| Compound | Space group | Case | Functional | Remark | Result |
|---|---|---|---|---|---|
| Al₂O₃ (aluminium oxide) | R3m | +0.8% axial strain in the [0001] direction | PBE+D3 | doubtful | energy relative to the unstrained cell 0.663 meV/atom; uniaxial stress, positive in tension 2.875 GPa |
| ordered Sc₀.₅In₀.₅N | R-3m | -3.6% (0001) biaxial strain | PET-OMat-S (machine-learned potential) | - | energy relative to the unstrained cell 42.13 meV/atom; mean in-plane stress, positive in tension -16.18 GPa |